Comparing methods with experiment: Poisson's ratio

NaCl-type NaI. Calculations give 0.254 with DFT (r2SCAN), 0.273 with DFT (PBEsol) and 0.267 with DFT (PBE). Experiment gives 0.27 (polycrystal, 298 K).

Eu3Fe5O12 (Ia-3d). Calculations give 0.292 with PBE0, 0.297 with DFT (r2SCAN) and 0.312 with DFT (PBE). Experiment gives 0.293 (garnet, 298 K, Hill average of single-crystal stiffnesses).

U (Cmcm). Calculations give 0.202 with DFT (PBEsol), 0.199 with DFT (r2SCAN) and 0.178 with BEEF-vdW. Measurements give 0.2 (α, polycrystal, 298 K, hot rolled) and 0.21 (isotropic).

tetragonal V5Si3. Calculations give 0.241 with DFT (PBEsol) and 0.24 with DFT (r2SCAN). Measurements give 0.271.